At the DFT-HSE06 level, neutral Li in an interstitial position (Li_i) in Br6GeRbSb [P312] (27-atom cell) (remark: doubtful: the cell's symmetry or starting geometry may have kept it from a lower structure) shows a theoretical widest gap near the Fermi level of 2.055 eV, a theoretical gap between filled and empty levels of 1.195 eV and a largest spin moment on one atom of 0.460 μB. At the DFT-HSE06 level, manganese(IV) chloride [P2/c] shows a theoretical widest gap near the Fermi level of 1.746 eV, a theoretical gap between filled and empty levels of 1.746 eV and a largest spin moment on one atom of 3.100 μB. At the DFT-HSE06 level, a neutral Ca vacancy (V_Ca) in CaCsN3O6 [R3] (44-atom cell) shows a theoretical widest gap near the Fermi level of 2.565 eV, a theoretical gap between filled and empty levels of 0.737 eV, a net spin moment of the cell of 2 μB and a largest spin moment on one atom of 0.166 μB. At the r2SCAN+D4 level, Al6Ga4P5Sb5 [P1] shows a theoretical widest gap near the Fermi level of 0.283 eV and a theoretical gap between filled and empty levels of 0.283 eV.